Simulation summary

Compound & Symmetry & Functional & Lattice constant a [Å] & Lattice constant c [Å] & Density [g/cm³] & Mean distance to the nearest neighbour [Å] & Shortest distance from Ni to its first shell of neighbours [Å] & Longest distance from Ni to its first shell of neighbours [Å] \\
\hline
BaHfNi4Al6 & P6/mmm & DFT (PBEsol) & 5.272 & 7.932 & 6.198 & 2.565 & 2.450 & 2.550 \\